Calculated properties

We ran PBEsol ΔSCF on r²SCAN+rVV10 geometries on a C atom (in C4H12NSi; bonded to 3 H and C; one of 2 alike) of the adsorbed product of the step O-H* + SiH2(NEt2)2 → O-SiH2(NEt2)* + HNEt2 on chlorinated α-Al$_{2}$O$_{3}$ (0001), terminal Cl at 5.1 nm⁻², bridging OH at 5.1 nm⁻² (0.73 nm⁻² coverage) (remark: its lab check passed, but had no case like this; the product may have lower forms) and found that its BE(C 1s) relative to E$_{vac}$ of the surface prior to adsorption (single-line experimental calibration) is 290.54 eV.